Simulation summary

According to PBE0@PBE, the layered alpha-AlLiO$_{2}$ (11$\bar{2}$0) surface (slab thickness = 5.6 Å) has an ionization potential of 7.6 eV.